Simulation summary

[DFT (PBEsol)] AsIn4P3 (space group Pmm2, no. 25), neutral missing In atom (next to 2 As and 2 P), periodic cell with 32 atoms: calculated largest spacing between adjacent energy levels near the Fermi level = 0.257 eV, calculated occupied-unoccupied gap = 0.000 eV
[DFT-LDA] CrHO2 (space group Cc, no. 9), neutral native O interstitial, periodic cell with 32 atoms: calculated largest spacing between adjacent energy levels near the Fermi level = 0.815 eV, calculated occupied-unoccupied gap = 0.815 eV; vs measured: CrHO2 (phase not stated): optical gap 3.0 eV (n-type inner layer of passive film on Cr, pH 8.5 buffer, photocurrent spectroscopy)